Simulation summary

hafnium silicide (Hf8Si) in I4/mmm, Hf-site Zr (Zr_Hf) (next to 10 Hf and 2 Si), 1-in-24 replacement; DFT-LDA (remark: doubtful: it includes the strain energy of another functional's geometry); ΔE_sub -0.05 eV
Co3Zn intermetallic in R-3m; HISS; DOS within ~0.2 eV of E_F 0.206 states/eV per atom; spin polarisation near the Fermi level -0.42 %; max. atomic spin moment m_s 2.239 μB
potassium tetraiodoaurate in P2_1/c; vdW-DF-cx (remark: doubtful: it includes the strain energy of another functional's geometry); enthalpy of formation -0.88 eV atom⁻¹
TaWMo4 intermetallic in Cmmm, (100) slab, film thickness 4.5 Å; GGA-PBEsol; DOS within ~0.2 eV of E_F 1.086 states/eV per atom